First-principles data

DFT-r2SCAN predicts that CdAu$_2$O$_4$ (I4$_1$/a, tetragonal) has a field gradient Vzz (Cd) of 6.06 ×10²¹ V/m², a field gradient's asymmetry (Cd) of 0.00, a field gradient Vzz (O) of -12.7 ×10²¹ V/m², a field gradient's asymmetry (O) of 0.52, a quadrupole coupling size (O) of 7.89 MHz and a highest NQR line (O) of 2.26 MHz.
DFT-r2SCAN predicts that BiZnInF6 (P312) has a field gradient Vzz (F) of -5.28 ×10²¹ V/m² and a field gradient's asymmetry (F) of 0.79.